First-principles data

1. cubic copper in Fm3̄m, Rh_Cu at the ESF on the (111) plane: r2SCAN (remark: this method missed its lab check) change in the fault energy per 1% of sites (estimated for a dilute random solution) 2.1 mJ/m²
2. clean MgO(100) surface with an adsorbed Rh_6 cluster, unreacted with the surface: r²SCAN+rVV10 (remark: this method missed its lab check) energy of the heaped or upright form less the flat-lying form -2.15 eV
3. polar o-Hf₀.₅Zr₀.₅O₂ with 6.25% of the cations replaced by Sc and 1.56% of the O sites left vacant as compensation, (001) film at +2% biaxial strain, one quasi-random Hf15Zr15Sc2O63 cell: r²SCAN+rVV10 (remark: not checked against measurements) theoretical band gap (counting any defect levels) 3.85 eV
4. amorphous SiO₂ with 4.1 × 10¹⁴ Si-CH₃ groups/cm², etch step (*O)3Si(CH3) + HF(g) + HF(g) → (*O)2SiF(CH3) + *OH + HF(g) (HF breaking the Si-O back bond, with a second HF as the proton's relay), at the Si that starts bonded to O at 1.62, O at 1.64, O at 1.67 and C at 1.85 Å, whose 1.62 Å bond breaks, 1.45 nm² cell: HSE06-D3(BJ)//r²SCAN+rVV10 with a CCSD(T) cluster correction (remark: not checked against measurements; one patch of a glass that a learned potential made; one site of one small amorphous model) co-adsorption energy of both molecules before reaction (negative if bound) -0.76 eV
5. silicon (100)-(2×1) surface, dimer dangling bonds each saturated by one H, reaction Si-H* + SiH2(NEt2)2 → Si-SiH2(NEt2)* + HNEt2 (ligand exchange on a hydrogen-ended surface), 1.18 nm² cell: r²SCAN+rVV10 zero-point correction to the adsorption energy before reaction 0.00 eV, zero-point correction to the reaction energy (from the separated reactants to the separated products) 0.07 eV
6. orthorhombic Ba₃Pb₅ in Cmcm, r2SCAN structure, axes b < a < c: LAK + Boltzmann transport with a constant relaxation time (remark: the same calculation in r2SCAN missed its lab check on Hall coefficients for a constant mean free path) ordinary weak-field Hall coefficient at 295 K (negative if electron-like) (field along a) 8.05 ×10⁻¹⁰ m³/C, ordinary weak-field Hall coefficient at 295 K (negative if electron-like) (field along b) 12.3 ×10⁻¹⁰ m³/C, ordinary weak-field Hall coefficient at 295 K (negative if electron-like) (field along c) -2.75 ×10⁻¹⁰ m³/C, ordinary weak-field Hall coefficient at 295 K (negative if electron-like) (averaged over directions) 5.86 ×10⁻¹⁰ m³/C
7. gaseous TiClBr3, name: tribromochlorotitanium: ωB97M-V without VV10//ωB97X-D3(BJ) (remark: not checked against measurements) mean static electronic polarizability 17.4 Å³
8. amorphous multicomponent oxide with In, Ga and Zn cations in a mole ratio of 2:2:1, Ga atom (bonded to 4 O; 3.79 Å from the defect) at interstitial H (charge +1; as a hydroxyl; nearest metals Ga at 2.4 Å, Ga at 2.4 Å, In at 2.9 Å, In at 3.1 Å and Ga at 3.1 Å): LAK on r²SCAN geometries (remark: such values missed their lab check; a learned potential made the glass) quadrupole coupling C_Q of ⁷¹Ga 11.8 MHz
9. wurtzite-type Al₀.₆₇Sc₀.₃₃N containing Ti at 6.25% of cation sites and charge-balancing cation vacancies at 2.08% of cation sites, stress-free, one quasi-random Al28Sc16Ti3N48 cell: LDA static permittivity perpendicular to c (at fixed strain) 10.61, static permittivity along c (at fixed strain) 19.39
10. gallium nitride, (V_N–V_Ga) defect complex, charge +2, spin 1, about Cs symmetry, nucleus: Ga with 4 N at 1.93 to 1.95 Å, 1.93 Å from the atom with the most spin, mean of 2 alike: HSE06 quadrupole coupling eQVzz/h of ⁶⁹Ga 12.0 MHz, field-gradient asymmetry η 0.08, net spin on the atom (in its Voronoi cell) -0.006 electrons, net s spin on the atom (in its PAW sphere) -0.006 electrons, net p spin on the atom (in its PAW sphere) -0.011 electrons, net d spin on the atom (in its PAW sphere) 0.008 electrons
11. gas-phase ion-pair formation e⁻ + GaMe2(NiPr2) → GaMe(NiPr2)⁺ + CH3⁻ + e⁻: B2GP-PLYP-D3(BJ)//ωB97X-D3(BJ) (remark: not checked against measurements) thermochemical threshold energy at 0 K 8.69 eV
12. bixbyite indium(III) oxide, N_O, in its lowest form at each charge: DD-r²SCAN (remark: the supercell may bias an open shell's anisotropy; not checked against measurements) lowest principal value of the elastic dipole (positive if it expands the crystal) (charge +2, Fermi level at the valence band top) 2.8 eV, middle principal value of the elastic dipole (positive if it expands the crystal) (charge +2, Fermi level at the valence band top) 8.9 eV, highest principal value of the elastic dipole (positive if it expands the crystal) (charge +2, Fermi level at the valence band top) 11.0 eV